At the DFT-r2SCAN level, the (H_i + H_i) complex in hafnium zirconate (Pc, monoclinic) (polar orthorhombic phase, alternating Hf and Zr (001) layers, charge state 0, C1 symmetry) shows a d(H–H) at the defect of 0.743 Å and a net integrated spin magnetization of 0 μB.
At the RPBE at r2SCAN's lattice level, interstitial H next to interstitial H in theta-Al2O3 (C2/m) (charge 0, Cs symmetry) shows a d(H–H) at the defect of 0.742 Å.